compound, symmetry, theory, formation energy per atom [eV atom⁻¹]
ordered Li4Ba0.5Sr0.5B2O6, No. 65, MACE-MPA-0 (machine-learned potential), -2.54